Simulation summary

NbMoTi$_{2}$O$_{8}$ (C222) was studied in HSE06, where its largest spin moment on one atom equals 2.427 μB.
Cr$_{2}$SnC (R3m) was studied in PBEsol (remark: without LO-TO splitting), where its highest zone-center phonon frequency equals 663 cm-1.
Within SevenNet-l3i5 (machine-learned potential), HgSc2Zr (No. 123) is found to have a shear modulus (Hill average) of 17.61 GPa, a Young's modulus (Hill average) of 47.75 GPa, an elastic constant C11 of 75.29 GPa, an elastic constant C12 of 38.13 GPa, an elastic constant C13 of 49.61 GPa and an elastic constant C33 of 71.57 GPa.
Within HSE06, Cu7Si2 (P-3m1) (at 6 GPa) is found to have a computed band gap of 0.00 eV.
Ti2MnCoSb2 (R3m) was studied in BEEF-vdW, where its density of states within about 0.2 eV of the Fermi level equals 0.575 states/eV per atom, its spin polarisation near the Fermi level equals -67.36 % and its largest spin moment on one atom equals 2.035 μB.
HfWSi$_{2}$C$_{4}$ (P3m1) (P3m1 site ordering, fraction of unlike pairs = 10%) was studied in r²SCAN, where its density of states within about 0.4 eV of the Fermi level equals 0.249 states/eV per atom and its energy relative to the P3m1 order with 20% unlike pairs equals -23.84 meV/atom.
Within PBEsol, LiAgAl$_{2}$Se$_{4}$ (I$\bar{4}$2m) (remark: without LO-TO splitting) is found to have a highest zone-center phonon frequency of 408 cm-1.
MoNi3 (P63/mmc) was studied in LDA (remark: doubtful: it includes the strain energy of another functional's geometry), where its formation energy equals -0.07 eV/atom.